First-principles data

formula, space group, system, method, remark, ¹³⁹La Fermi contact hyperfine coupling [MHz], b(¹³⁹La) (A∥ = a_iso + 2b) [MHz]
A-type La2O3, -, "Y–Zr complex (Y_La–Zr_La), charge 0, spin 1/2, about Cs symmetry, nucleus: La with 7 O at 2.37 to 2.97 Å, 3.62 Å from the atom with the most spin, mean of 2 alike", PBEsol on HSE06 geometries, this charge is never the stable one; the isotropic part lacks core polarization, -4.17, 3.91
HfO2, Pca21, "La on Hf's site, charge +2, spin 3/2, about C1 symmetry, nucleus: La with 8 O at 2.28 to 2.95 Å, part of the defect, 4.67 Å from the atom with the most spin", hybrid DFT (HSE06), "a lower, rearranged state exists; the ground state is unsure; the defect's images may have set the spin's place; the electron may be partly the host's own; the isotropic part lacks core polarization", 46.4, 13.8
ordered Hf0.5Zr0.5O2, "Pc, no. 7", "La–Y complex (La_Hf–Y_Hf), polar orthorhombic phase, Hf and Zr in alternate (001) planes, charge -1, spin 1/2, about C1 symmetry, nucleus: La with 8 O at 2.29 to 2.98 Å, part of the defect, 2.29 Å from the atom with the most spin", DD-PBE0 on HSE06 geometries, this charge is never the stable one; the isotropic part lacks core polarization, 127, 53.1